Q: What does rev-vdW-DF2 give for the coincidence interface of Ru(0001) with two sheets of graphene (matched at 13:16 surface cells, rotated by 13.9°, graphene strained by -1% and -1%) (remark: not checked against measurements; an idealized interface; a lower structure may exist; its electronic or magnetic state is unsure)?
A: The work of cleavage in Ru, interfacial layer retained at the interface is 6.38 J/m².

Q: What does RPBE give for the coincidence interface of Ru(0001) with Si-terminated 3C-SiC(111) (matched at 4:3 surface cells, rotated by 30°, SiC strained by 1.4% and 1.4%) (remark: not checked against measurements; an idealized interface)?
A: The work of cleavage in Ru, interfacial layer retained at the interface is 4.51 J/m².